Simulation summary

- Mo4Se3Te5 in Pm, In substituting for Mo (site 4 of 4), 12.5% In: PBE+D3(BJ) lattice constant a 6.201 Å, lattice constant b 3.435 Å, lattice constant c 12.99 Å, mean distance from the doped site to its 8 nearest neighbours 2.898 Å, change in volume per atom 2.614 %
- Al5B2P7 in #8, neutral P vacancy (V_P) (next to 2 B), 28-atom supercell: DFT (PBEsol) (remark: doubtful: it relaxed to a cell whose proportions differ from the given one's by over 8%) net spin moment of the cell 0.372 μB, largest spin moment on one atom 0.043 μB